Computed values

formula; space group; theory; ρ(300 K) [μΩ-cm]; experiment
YAg₄Al₂; #139; r²SCAN; 19.5; -
Y₆IrS₅; #12; PBEsol; 78.7; -
Zr5Pb3Te; P63/mcm; r²SCAN; 64.3; -
LaIr₂As₂; #129; r²SCAN; 53.6; -
KYCu2P2; P-3m1; PBEsol; 45.8; -
ZrNbC₂; #166; PBEsol; 18.7; Zr0.5Nb0.5C (alloy, Fm-3m): resistivity 68 μΩ cm (before irradiation)
Y4ThAs5; Immm; r²SCAN; 21.0; -
Zr₂TaC₃; #139; r²SCAN; 19.1; -
V4InAlC2; P-6m2; r²SCAN; 25.5; -
Zr₆Tc₅Au; #164; PBEsol; 19.9; -
LiCu₂Se₂; #115; r²SCAN; 39.5; -
Pr₂Ni₃Ge₅; #72; r²SCAN; 30.9; -
MgZnGa₂; #123; r²SCAN; 7.2; -
Ni7Zn2Ga3; Fmmm; PBEsol; 8.4; -
Th₅C; #166; r²SCAN; 39.1; -
RhPd; R-3m; PBEsol; 10.3; -